Simulation summary

formula; space group; case; method; remark; result
WS2 (tungsten disulfide); -; freestanding sheet, +1% equibiaxial in-plane strain; PBEsol; -; average electron effective mass 0.29 m_0
CuPt-ordered Ga2PAs; R3m; -; r2SCAN; doubtful: it includes the strain energy of another functional's geometry; heat of formation -0.47 eV/atom
Ge1 Se1 Sn1 Te1; -; freestanding sheet; rev-vdW-DF2; doubtful; VBM depth below vacuum 4.88 eV
GaBi (gallium bismuthide); F-43m, #216; same cell size and shape as GaSb; PBE+D3; doubtful; density of states N(E) averaged over approximately EF ± 0.2 eV 0.069 states/eV per atom